DFT results

## clean amorphous Al2O3 surface, reaction Al* + Ga(CH3)3(g) → [1 Ga in Al's place]* + Al(CH3)3(g) at a top Al atom (originally bonded to 3 O), 1.11 nm² cell
RPBE//r2SCAN+rVV10 results
remark: not checked against measurements; one patch of a glass that a learned potential made
conversion-step reaction energy (negative = exothermic): 2.02 eV

## amorphous HfO2 with 6.7 OH per nm², reaction [C6H5N]H* + HfCp2Me2 → [C6H5N]Hf(C5H5)2Me* + CH4 (HfCp2Me2 = bis(cyclopentadienyl)dimethylhafnium) at a full inhibitor layer of aniline (bound by aniline + OH* → C6H6N* + H2O; 4.2 per nm²), less one molecule per cell,, 1.19 nm² cell, gas at 10 Pa
transition-state theory on ωB97M-V//r2SCAN+rVV10 results
remark: not checked against measurements; one patch of a glass that a learned potential made; with estimated vibrations
log₁₀ of the net reaction rate per surface site (s⁻¹) at 150 °C, side reactions ignored: -12.6
log₁₀ of the net reaction rate per surface site (s⁻¹) at 250 °C, side reactions ignored: -10.8
log₁₀ of the net reaction rate per surface site (s⁻¹) at 350 °C, side reactions ignored: -9.5

## cleavage of the Si–Si bond in the Si cluster model Si(SiH3)2(OH)-SiH3 by aqueous HF2⁻, 4 further explicit waters, etchant at 1 mol/L, an alternative to the lowest path found, associative path
ωB97M-V/SMD//B3LYP-D4 results
remark: this method missed its lab check
activation free energy at 25 °C (largest rise from the reactants or any earlier minimum): 76.5 kJ/mol

## anatase TiO2, interstitial C atom, with the pure elements as reservoirs
rev-vdW-DF2 with HSE06 band edges results
remark: a lower state may be missing; not checked against measurements
defect formation energy at mid-gap: -1.64 eV
defect charge state q (EF at midgap): 4 e

## AlCl adlayer on the Al-terminated RuAl(100) surface, 1.07 nm² cell
optB88-vdW//rev-vdW-DF2 results
remark: not checked against measurements; at best metastable in rev-vdW-DF2
mean energy of adsorption per adsorbed species at 11.2 nm⁻² (more negative = stronger binding, zero = unbound): -1.39 eV

## [TiCl(H2O)5]3+ + Cl- = [TiCl2(H2O)4]2+ + H2O (aqueous)
ωB97M-V/C-PCM//B3LYP-D4 with no outer waters results
remark: the same calculation in ωB97M-V/SMD missed its lab check
common logarithm of the equilibrium binding constant at 25 °C: 20.2

## Al-terminated θ-CuAl2(110) / Si-terminated fluorite CoSi2(111) junction, listed from the bottom up, matched at 4:7 surface cells, strained by up to 1.8%, each crystal's close-packed rows turned from the last one's by 9°
PBEsol + Landauer transport results
remark: the same calculation in r2SCAN missed its lab check on sharp joins of pure metals; an idealized interface; may not be converged; a lower structure may exist
ASR (area-specific resistance): 1.98 fΩ m²
average electron reflection probability R from the lower CuAl2 side: 65.8 %
average electron reflection probability on incidence from the upper CoSi2: 61.6 %
Landauer conductance per unit area: 0.3222 ×10¹⁵ S/m²

## single Zn adatom on bare Ti-terminated TiN(111)
rev-vdW-DF2 results
remark: the same calculation in r2SCAN+rVV10 missed its lab check on metal adatoms
adsorption energy relative to the free atom (negative = bound): -1.582 eV

## wurtzite GaN, Mn atom occupying a Ga lattice site, neutral, 4 unpaired electrons, averaged over directions
HSE06 (partly with r2SCAN force constants) + T-matrix and Boltzmann transport results
remark: the same calculation in r2SCAN missed its lab check; leaves out scattering by the defect's spin or reorientation; from a small supercell, whose images affect the defect strongly
κL at 300 K with 1 × 10¹⁷ defects/cm³: 238 W/m·K
lattice thermal conductivity at 300 K for a defect concentration of 1 × 10¹⁸ cm⁻³: 232 W/m·K
lattice heat conductivity for 1 × 10¹⁹ defects per cubic centimeter at 300 K: 194 W/m·K
lattice thermal conductivity at 300 K for a defect concentration of 1 × 10²⁰ cm⁻³: 97.3 W/m·K
κ_lat(300 K) at a defect concentration of 1×10²¹ cm⁻³: 28.5 W/m·K

## F adatom on Ir(211) precovered with 7.3 CO per nm², 1.09 nm² cell
rev-vdW-DF2 results
remark: this method missed its lab check on clean surfaces; the layer rearranges into a lower form than its reference
surface binding energy of the adsorbate, Eb (negative if bound): -3.84 eV
change in adsorbate binding energy from the clean surface (positive = weakened, negative = strengthened): 0.42 eV

## gas-phase dissociation HfCp2(NH2)2 → HfCp(NH2)2 + Cp
PBE0-D3(BJ)//ωB97X-D3(BJ) results
remark: not checked against measurements
bond dissociation energy at 0 K: 3.84 eV

## pristine copper (111) substrate, surface Cu atom (bonded to 9 Cu, and to C of the adsorbate; 0.1 Å above the adsorbate-free surface's top heavy atom; one of 3 alike) beside intact adsorbed CF, coverage 1.14 per nm²
PBEsol ΔSCF on r2SCAN+rVV10 geometries results
remark: its lab check passed, but had no case like this
Cu 2p3/2 core-electron binding energy (CEBE) from EF on a scale anchored to one measured line: 933.01 eV
ΔEB(Cu 2p3/2) relative to the substrate line: 0.20 eV